PBEsol on rescaled r2SCAN geometries run on cubic Cu in #225, (111) cleavage through a layer of interstitial H, H areal density 36.17 nm⁻², i.e. 2 per 2D primitive cell, uncharged cell, interlayer spacing 2.06 Å at the cut (remark: the guests by themselves already part the crystal) finished: change in relaxed work of separation per H atom (bulk-to-surface segregation energy, negative if embrittling) = -0.55 eV, relative change in relaxed work of separation with respect to the pure crystal = -97.9 %
r2SCAN on rescaled PBEsol geometries run on hexagonal Co in #194, (0001) cleavage through a layer of interstitial H, H coverage 9.56 atoms nm⁻² or 1 per 2 primitive 1×1 cells, no net cell charge, cleavage through a 1.98 Å interlayer gap finished: change in relaxed work of separation per H atom (bulk-to-surface segregation energy, negative if embrittling) = -0.65 eV, relative change in relaxed work of separation with respect to the pure crystal = -22.4 %
PBEsol on rescaled r2SCAN geometries run on hexagonal SiC in #186, (0001) cleavage through a layer of interstitial H, 4H polytype, H coverage 24.4 nm⁻² (2 per primitive surface cell), charge-neutral cell, cleaved between atomic planes spaced 1.89 Å apart, one face Si-terminated and the other C-terminated (remark: not checked against measurements; may depend on the slab's thickness; the guests by themselves already part the crystal) finished: change in relaxed work of separation per H atom (bulk-to-surface segregation energy, negative if embrittling) = -1.88 eV, relative change in relaxed work of separation with respect to the pure crystal = -99.0 %, relaxed work of separation W_sep (both surfaces combined) = 0.074 J m-2
PBEsol on rescaled r2SCAN geometries run on hexagonal AlN in #186, (101̄0) cleavage through a layer of interstitial H, B4 structure, planar density of hydrogen atoms 3.24/nm², equivalent to 1 in 2 primitive cells of the plane, zero net cell charge, atomic layers 1.79 Å apart at the cleavage plane, each half ending in Al and N (remark: not checked against measurements; may depend on the slab's thickness) finished: change in relaxed work of separation per H atom (bulk-to-surface segregation energy, negative if embrittling) = -2.96 eV, relative change in relaxed work of separation with respect to the pure crystal = -32.5 %, relaxed work of separation W_sep (both surfaces combined) = 3.16 J m-2
DFT-r2SCAN run on cubic Al in #225, (111) cleavage through a layer of interstitial H, H areal density 14.52 nm⁻², i.e. 1 per 2D primitive cell, uncharged cell, interlayer spacing 2.30 Å at the cut (remark: the guests by themselves already part the crystal) finished: change in relaxed work of separation per H atom (bulk-to-surface segregation energy, negative if embrittling) = -0.36 eV, relative change in relaxed work of separation with respect to the pure crystal = -44.2 %